DFT results

pre-reaction complex of the gas-phase ligand exchange MoO(CH₃)₃Cl + Al(CH₃)₃ → MoO(CH₃)₄ + Al(CH₃)₂Cl, singlet; r²SCAN-D4//ωB97X-D3(BJ) (remark: not checked against measurements); enthalpy at 298 K relative to the separated reactants: -60.7 kJ/mol
the reactant complex of the gas-phase protolysis Al(CH3O)2F + CH3OH → Al(CH3O)3 + HF, singlet; r²SCAN-D4//ωB97X-D3(BJ) (remark: not checked against measurements); enthalpy at 298 K relative to the separated reactants: -114.1 kJ/mol
reactant complex of the gas-phase ligand exchange SiH2(CH3)(N(CH3)2) + BH3 → SiH3N(CH3)2 + BH2CH3, singlet; PW6B95-D3(BJ)//ωB97X-D3(BJ) (remark: not checked against measurements); enthalpy at 298 K relative to the separated reactants: -136.8 kJ/mol
an intermediate of the gas-phase ligand exchange PtH2(CH3)Cp + AlH3 → PtH3Cp + AlH2(CH3), singlet, with both the old and the new bonds; ωB97M-V//ωB97X-D3(BJ) (remark: not checked against measurements); enthalpy at 298 K relative to the separated reactants: -17.9 kJ/mol
initial complex formed between TaI₅ and CH₃SH in the gas phase before protolytic cleavage to Ta(CH₃S)I₄ and HI, singlet; PW6B95-D3(BJ)//ωB97X-D3(BJ) (remark: not checked against measurements); enthalpy at 298 K relative to the separated reactants: -77.4 kJ/mol
an intermediate of the gas-phase ligand exchange RhCl(CO)2 + GeH4 → RhH(CO)2 + GeH3Cl, singlet, whose only reacting bonds are the old Rh-Cl and the new Rh-H; PW6B95-D3(BJ)//ωB97X-D3(BJ) (remark: not checked against measurements); enthalpy at 298 K relative to the separated reactants: -69.3 kJ/mol
gas-phase reactant complex of CrO₂Cl₂ + HN(CH₃)₂ -> CrO₂(N(CH₃)₂)Cl + HCl (protolysis), singlet; ωB97M-V//ωB97X-D3(BJ) (remark: not checked against measurements); enthalpy at 298 K relative to the separated reactants: -59.4 kJ/mol
reactant complex of the gas-phase protolysis Ni(dmap)2 + N2H4 → Ni(NH2NH)(dmap) + Hdmap, singlet; Hdmap: 1-dimethylamino-2-propanol, dmap: 1-dimethylamino-2-propoxide; ωB97M-V//ωB97X-D3(BJ) (remark: not checked against measurements); enthalpy at 298 K relative to the separated reactants: -32.8 kJ/mol
an intermediate of the gas-phase ligand exchange Ni(CH3)Cl + Al(CH3)3 → Ni(CH3)2 + Al(CH3)2Cl, triplet, with both the old and the new bonds; ωB97M-V//ωB97X-D3(BJ) (remark: not checked against measurements); enthalpy at 298 K relative to the separated reactants: -122.8 kJ/mol
the product complex of the gas-phase ligand exchange Rh(CH2CHCH2)(CO)2 + SiCl(CH3)3 → RhCl(CO)2 + Si(CH2CHCH2)(CH3)3, singlet; PBE0-D3(BJ)//ωB97X-D3(BJ) (remark: not checked against measurements); enthalpy at 298 K relative to the separated reactants: 12.7 kJ/mol
product adduct of the vapor-phase abstraction step CoH(PF₃)₄ + OH → Co(PF₃)₄ + H₂O, doublet; ωB97M-V//ωB97X-D3(BJ) (remark: not checked against measurements); enthalpy at 298 K relative to the separated reactants: -236.7 kJ/mol
intermediate of the gas-phase protolysis TaI5 + HN(CH3)2 → Ta(N(CH3)2)I4 + HI, singlet, whose only reacting bonds are the old H-N and the new Ta-N; ωB97M-V//ωB97X-D3(BJ) (remark: not checked against measurements); enthalpy at 298 K relative to the separated reactants: 7.8 kJ/mol
product complex of the gas-phase ligand exchange Sb(N(CH3)2)3 + AlH3 → SbH(N(CH3)2)2 + AlH2(N(CH3)2), singlet; ωB97M-V//ωB97X-D3(BJ) (remark: not checked against measurements); enthalpy at 298 K relative to the separated reactants: -223.5 kJ/mol
the reactant complex of the gas-phase protolysis WBr4F + HF → WBr3F2 + HBr, doublet; PBE0-D3(BJ)//ωB97X-D3(BJ) (remark: not checked against measurements; strong spin-orbit coupling is left out); enthalpy at 298 K relative to the separated reactants: -20.0 kJ/mol
pre-reactive complex for the oxidative addition reaction NiCl₂ + HBr → NiHBrCl₂ in the gas phase, triplet; r²SCAN-D4//ωB97X-D3(BJ) (remark: not checked against measurements); enthalpy at 298 K relative to the separated reactants: -38.3 kJ/mol
product complex of the gas-phase ligand exchange Rh(C2H4)2(acac) + GeH4 → RhH(C2H4)2 + GeH3OC(CH3)(CHC(CH3)(O)), singlet; acac: acetylacetonate; PW6B95-D3(BJ)//ωB97X-D3(BJ) (remark: not checked against measurements); enthalpy at 298 K relative to the separated reactants: 79.7 kJ/mol